[HSE06 hybrid DFT] HfO2 on InGaZn4O7 (both amorphous), In atom (bonded to 5 O at 2.04 to 2.32 Å; 3.1 Å from the defect's centre; 0.5 Å into the amorphous InGaZn4O7 from the interface) at an O vacancy (charge +2; 2.0 Å into the amorphous InGaZn4O7 from the interface) in a stack (remark: one small model of the interface; includes a wider rearrangement of the stack; atoms move off their sites): intrinsic-atomic-orbital (IAO) charge of In (ground state) = 1.14 e
[HSE06 hybrid DFT] HfO2 on InGaZnO4 (both amorphous), In atom (bonded to 4 O at 2.01 to 2.18 Å; 2.4 Å from the defect's centre; 1.5 Å into the amorphous InGaZnO4 from the interface) at an O vacancy (charge 0; 2.4 Å into the amorphous InGaZnO4 from the interface) in a stack (remark: one small model of the interface; includes a wider rearrangement of the stack; atoms move off their sites): intrinsic-atomic-orbital (IAO) charge of In (ground state) = 1.14 e